Calculated properties

Within LAK, MoTiSe$_{2}$Te$_{2}$ (space group P$\bar{6}$m2) (under biaxial strain of +1.6% in the (0001) plane) is found to have a DOS within ~0.2 eV of E$_{F}$ of 0.303 states/eV per atom.